Computed values

Q: What does PBEsol+SOC give for the (0001) surface plane of Al₄Cu₂Fe [R3̄m, no. 166] (slab thickness = 6.6 Å)?
A: The surface energy σ is 1.60 J/m^2.

Task: estimate the DFT (r2SCAN) result for the (001) surface plane of GaIrY [Pnma, no. 62] (slab thickness = 7.7 Å).
Answer: surface energy σ 1.57 J/m^2

Q: What does DFT (LDA) give for the (101) surface of WGe2 [I4/mmm] (15.3 Å film) (remark: doubtful: it includes the strain energy of another functional's geometry)?
A: The surface energy σ is 1.81 J/m^2.

Task: estimate the r2SCAN+rVV10 result for the (010) surface plane of SrSbO₂Cl [P2₁/m, no. 11] (slab thickness = 6.2 Å).
Answer: surface energy σ 0.60 J/m^2

Q: What does PET-OMat-S (machine-learned potential) give for the (110) surface plane of AlCuIrZr [F4̄3m, no. 216] (slab thickness = 4.4 Å)?
A: The surface energy σ is 1.37 J/m^2.

Q: What does BEEF-vdW give for the (110) surface plane of GaNbHf₂ [P4/mmm, no. 123] (slab thickness = 7.3 Å) (remark: doubtful: it includes the strain energy of another functional's geometry)?
A: The surface energy σ is 1.86 J/m^2.

Q: What does hybrid DFT (HSE06) give for the (010) surface of Sc2BiSbO8 [Cmmm] (10.4 Å film)?
A: The surface energy σ is 0.68 J/m^2.

Task: estimate the r2SCAN+SOC result for the (010) surface of Ta5W [Cmmm] (13.9 Å film).
Answer: surface energy σ 2.65 J/m^2

Q: What does DFT (PBEsol) give for the (0001) surface plane of Pd₆La₂P [R3̄m, no. 166] (slab thickness = 22.6 Å)?
A: The surface energy σ is 1.13 J/m^2.

Q: What does hybrid DFT (HSE06) give for the (112̄0) surface plane of Nb₃TiC₂P₂ [P3m1, no. 156] (slab thickness = 8.1 Å) (remark: doubtful: it includes the strain energy of another functional's geometry)?
A: The surface energy σ is 2.74 J/m^2.

Task: estimate the SOGGA result for the (010) surface plane of Tl₂NaKO₂ [Cm, no. 8] (slab thickness = 3.5 Å) (remark: doubtful: it includes the strain energy of another functional's geometry).
Answer: surface energy σ 0.33 J/m^2

Q: What does DFT (PBEsol) give for the (100) surface plane of KIO₂F₂ [Pca2₁, no. 29] (slab thickness = 12.4 Å)?
A: The surface energy σ is 0.23 J/m^2.

Q: What does rev-vdW-DF2 give for the (11-20) surface of SrCu3 [R-3m] (6.2 Å film) (remark: doubtful: it includes the strain energy of another functional's geometry)?
A: The surface energy σ is 1.06 J/m^2.

Task: estimate the PET-MAD-S 1.6 (machine-learned potential) result for the (100) surface plane of AlCu₂BSe₄ [I4̄, no. 82] (slab thickness = 5.4 Å) (remark: doubtful: the cells may differ in a second way, such as a distortion that only some of them made, so their differences needn't come from the stated change).
Answer: surface energy σ 0.70 J/m^2

Q: What does MACE-MPA-0 (machine-learned potential) give for the (001) surface plane of Ti₃Sc [Cmcm, no. 63] (slab thickness = 9.3 Å)?
A: The surface energy σ is 1.48 J/m^2.

Task: estimate the DFT (r2SCAN) result for the (112̄0) surface plane of Y₂CF₂ [P3̄m1, no. 164] (slab thickness = 9.1 Å).
Answer: surface energy σ 1.65 J/m^2

Q: What does HSEsol give for the (112̄0) surface plane of AlAgAu₄Mg₂ [R3̄m, no. 166] (slab thickness = 4.5 Å) (remark: doubtful: it includes the strain energy of another functional's geometry)?
A: The surface energy σ is 1.03 J/m^2.

Task: estimate the HSE12s result for the (001) surface plane of FeLa₃C₃ [Cmcm, no. 63] (slab thickness = 5.4 Å) (remark: doubtful: it includes the strain energy of another functional's geometry).
Answer: surface energy σ 0.87 J/m^2

Task: estimate the hybrid DFT (HSE06) result for the (110) surface plane of Heusler GaNi₂Ta (slab thickness = 8.4 Å) (remark: doubtful: it includes the strain energy of another functional's geometry).
Answer: surface energy σ 2.16 J/m^2

Task: estimate the SG4 result for the (100) surface plane of Ga₂InAs₃ [C2, no. 5] (slab thickness = 6.1 Å) (remark: doubtful: it includes the strain energy of another functional's geometry).
Answer: surface energy σ 0.64 J/m^2

Task: estimate the HSE12s result for the (010) surface plane of SnLa₃Sb₂ [Immm, no. 71] (slab thickness = 9.7 Å) (remark: doubtful: it includes the strain energy of another functional's geometry).
Answer: surface energy σ 0.55 J/m^2

Q: What does PET-MAD-S 1.6 (machine-learned potential) give for the (0001) surface plane of WTa₃ [R3̄m, no. 166] (slab thickness = 5.6 Å)?
A: The surface energy σ is 3.24 J/m^2.

Task: estimate the hybrid DFT (HSE06) result for the (010) surface of CdZn3S3Se [Cm] (5.9 Å film).
Answer: surface energy σ 0.40 J/m^2

Q: What does PET-MAD-S 1.6 (machine-learned potential) give for the (110) surface plane of InRbPo [Cmcm, no. 63] (slab thickness = 8.9 Å)?
A: The surface energy σ is 0.41 J/m^2.